Simulation summary

fluorinated monoclinic HfO2(-111) surface (18.3 F/nm²), O atom (bonded to H and C; donating an H bond to F) of intact adsorbed CF3COOH, 0.76 nm⁻² coverage by HSE06 ΔSCF on r2SCAN+rVV10 geometries (remark: its lab check passed, but had no case like this; the surface is metastable, as it has a lower form; a bond of the surface opens) => core-level O 1s binding energy (from the vacuum level of the adsorbate-free surface, calibrated to one measured line) 541.10 eV, core-level O 1s binding-energy shift (relative to the substrate's own line) 3.16 eV
pristine (-111) facet of m-ZrO2, O atom (in C2F3O2; bonded to C, and to Zr of the surface; one of 2 alike) of reacted CF3COOH (split into C2F3O2 (on Zr) and H (on O)), 0.75 nm⁻² coverage by r2SCAN ΔSCF on r2SCAN+rVV10 geometries (remark: its lab check passed, but had no case like this; other products may be lower) => core-level O 1s binding energy (from the vacuum level of the adsorbate-free surface, calibrated to one measured line) 537.43 eV, core-level O 1s binding-energy shift (relative to the substrate's own line) 2.28 eV, initial-state part of the O 1s shift (relative to the substrate's own line) 1.00 eV, final-state (screening) part of the O 1s shift (relative to the substrate's own line) 1.28 eV
pristine α-Al2O3(1-102), surface O atom (bonded to H and 3 Al; donating an H bond to F; 0.2 Å above the adsorbate-free surface's top heavy atom) beside reacted HF (split into F (on Al) and H (on O)), 0.82 nm⁻² coverage by PBEsol ΔSCF on r2SCAN+rVV10 geometries (remark: its lab check passed, but had no case like this; other products may be lower) => core-level O 1s binding energy (from the vacuum level of the adsorbate-free surface, calibrated to one measured line) 537.96 eV, core-level O 1s binding-energy shift (relative to the substrate's own line) 1.83 eV
α-cristobalite SiO2(101) with 4.9 single silanols per nm², surface O atom (bonded to Si, and to Si of the adsorbate; level with the adsorbate-free surface's top heavy atom) beside the adsorbed product of the step O-SiH2(NEt2)* + O3 → O-SiH2(NEtCHMe-OOOH)* (earlier: SiH2(NEt2)2 binds at O-H and loses NEt2 as HNEt2), coverage 0.61 per nm² by PBEsol ΔSCF on r2SCAN+rVV10 geometries (remark: its lab check passed, but had no case like this; the product may have lower forms) => core-level O 1s binding energy (from the vacuum level of the adsorbate-free surface, calibrated to one measured line) 537.70 eV, core-level O 1s binding-energy shift (relative to the substrate's own line) -0.24 eV
bare rutile TiO2(110), surface O atom (bonded to H and 2 Ti; donating an H bond to S; level with the adsorbate-free surface's top heavy atom) beside the adsorbed product of the step H2S → SH* + H* (H2S dissociates at a bond to H), coverage 0.87 per nm² by r2SCAN ΔSCF on r2SCAN+rVV10 geometries (remark: its lab check passed, but had no case like this; the product may have lower forms) => core-level O 1s binding energy (from the vacuum level of the adsorbate-free surface, calibrated to one measured line) 536.90 eV, core-level O 1s binding-energy shift (relative to the substrate's own line) 0.84 eV, initial-state part of the O 1s shift (relative to the substrate's own line) -0.15 eV, final-state (screening) part of the O 1s shift (relative to the substrate's own line) 0.99 eV
clean bixbyite In2O3(111) surface, surface O atom (bonded to 2 In, and to Ti of the adsorbate; 0.1 Å below the adsorbate-free surface's top heavy atom) beside reacted TiCl4 (split into Cl3Ti (on In and O) and Cl (on In)), 0.56 nm⁻² coverage by PBEsol ΔSCF on r2SCAN+rVV10 geometries (remark: its lab check passed, but had no case like this; other products may be lower) => core-level O 1s binding energy (from the vacuum level of the adsorbate-free surface, calibrated to one measured line) 535.67 eV, core-level O 1s binding-energy shift (relative to the substrate's own line) 0.56 eV
hydroxylated wz-ZnO(0001) (5.6 μ-OH nm⁻²), O atom (bonded to C, and to Zn of the surface; accepting an H bond from O; one of 2 alike) of intact adsorbed CO2, 0.92 nm⁻² coverage by PBEsol ΔSCF on r2SCAN+rVV10 geometries (remark: the slab has an unscreened polarization field; the slab's own field lowers the top's lines by roughly 0.2 eV against the substrate's; a bond of the surface opens) => core-level O 1s binding energy (from the vacuum level of the adsorbate-free surface, calibrated to one measured line) 534.48 eV, core-level O 1s binding-energy shift (relative to the substrate's own line) 0.96 eV
hydroxylated rutile SnO2(110) with 4.7 terminal and 4.7 bridging OH per nm², surface O atom (bonded to H and Sn, and to Al of the adsorbate; donating an H bond to O; 0.1 Å above the adsorbate-free surface's top heavy atom) beside the adsorbed product of the step O-H* + AlMe3 → O-AlMe2* + CH4, 0.78 nm⁻² coverage by r2SCAN ΔSCF on r2SCAN+rVV10 geometries (remark: its lab check passed, but had no case like this; the product may have lower forms) => core-level O 1s binding energy (from the vacuum level of the adsorbate-free surface, calibrated to one measured line) 537.51 eV, core-level O 1s binding-energy shift (relative to the substrate's own line) 1.51 eV, initial-state part of the O 1s shift (relative to the substrate's own line) 0.33 eV, final-state (screening) part of the O 1s shift (relative to the substrate's own line) 1.18 eV
Si(110), with one H on each top Si atom, O atom (in C5H3F6O2; bonded to C, and to Si of the surface; accepting an H bond from O) of reacted hexafluoroacetylacetone (enol) (turned into C5H3F6O2 (with H from the slab, on Si)), coverage 0.80 per nm² by PBEsol ΔSCF on r2SCAN+rVV10 geometries (remark: its lab check passed, but had no case like this; other products may be lower) => core-level O 1s binding energy (from the vacuum level of the adsorbate-free surface, calibrated to one measured line) 536.89 eV
OH/H-terminated Ge(100)-(2×1) (one of each per dimer, all OH on the same side of the dimer row), surface O atom (bonded to Ge, and to Hf of the adsorbate; 0.1 Å above the adsorbate-free surface's top heavy atom) beside reacted Hf(NMe2)4 (turned into C8H26HfN4O (with H2O from the slab, on Ge and O)), 0.78 nm⁻² coverage by HSE06 ΔSCF on r2SCAN+rVV10 geometries (remark: its lab check passed, but had no case like this; other products may be lower) => core-level O 1s binding energy (from the vacuum level of the adsorbate-free surface, calibrated to one measured line) 533.90 eV